Simulation summary

LaCuAuGe₂ in F222, no. 22 by r2SCAN+D3(BJ)+SOC -> density of states within about 0.4 eV of the Fermi energy 0.261 states/eV per atom
In₆As₂SeS₃ in C2, no. 5 by DFT (LDA) -> density of states within about 0.4 eV of the Fermi energy 0.272 states/eV per atom
W₃Zn₂CdAl₆ in Fmmm, no. 69 by DFT (r2SCAN) -> density of states within about 0.4 eV of the Fermi energy 0.094 states/eV per atom, ω_max(Γ) of the simulation cell 397.6 cm-1, energy of mixing ΔE_mix (reference states: WZnAl₂ and WCdAl₂, both in space group I4/mmm) 13.11 meV per atom
Hf4GaSi in I422 by TPSS -> density of states within about 0.4 eV of the Fermi energy 0.800 states/eV per atom
MoCu₂Al in Cmmm, no. 65 by hybrid DFT (HSE06) -> density of states within about 0.4 eV of the Fermi energy 0.219 states/eV per atom
MgMnNi₄Au₂N₂ in I4/mmm, no. 139 by HSE12s (remark: not the ground state) -> density of states within about 0.4 eV of the Fermi energy 0.195 states/eV per atom, spin polarisation in the vicinity of the Fermi level -8.54 %, highest spin moment of any atom 3.707 μB
CuSnO₃ in Pnma, no. 62 by DFT (LDA) -> density of states within about 0.4 eV of the Fermi energy 0.598 states/eV per atom, spin polarisation in the vicinity of the Fermi level -51.40 %, highest spin moment of any atom 0.561 μB
WTi₃SSe₇ in P3m1, no. 156 by r2SCAN+D3(BJ)-ATM+SOC -> density of states within about 0.4 eV of the Fermi energy 0.339 states/eV per atom
hexagonal Ni₃Sn by r2SCAN+rVV10 -> density of states within about 0.4 eV of the Fermi energy 0.786 states/eV per atom
Sc₉Hf₂Zr in Immm, no. 71 by DFT-PBEsol -> density of states within about 0.4 eV of the Fermi energy 1.476 states/eV per atom, G_Hill 32.17 GPa, polycrystalline Young's modulus (Hill) 83.07 GPa, ω_max(Γ) of the simulation cell 208.1 cm-1, energy of mixing ΔE_mix (reference states: Sc₃Zr and Sc₃Hf, both in space group I4/mmm) 0.064 meV per atom, Poisson's ratio from the Hill-averaged bulk and shear moduli 0.291
Sr7CaP4 in R3m by WC -> density of states within about 0.4 eV of the Fermi energy 0.455 states/eV per atom
Pt4S2Se5Te in P3m1, +1.5% biaxial strain in the (0001) plane by optB88-vdW -> density of states within about 0.4 eV of the Fermi energy 0.283 states/eV per atom
Ga₃P₃Te₄Se₂ in P-1, no. 2 by DFT-PBEsol -> density of states within about 0.4 eV of the Fermi energy 0.358 states/eV per atom
Pd3Al in Immm by r2SCAN+rVV10 -> density of states within about 0.4 eV of the Fermi energy 0.505 states/eV per atom
HfZrPt₂Se₄Te₄ in Cm, no. 8 by vdW-DF-cx -> density of states within about 0.4 eV of the Fermi energy 0.250 states/eV per atom
Hf₅TiS₆ in P-62m, no. 189, (0001)-plane biaxial strain: +2%, cell clamped out of plane by hybrid DFT (HSE06) -> density of states within about 0.4 eV of the Fermi energy 0.089 states/eV per atom, E(ε) − E(0) 14.23 meV per atom, avg. in-plane stress (+ = tension) 6.544 GPa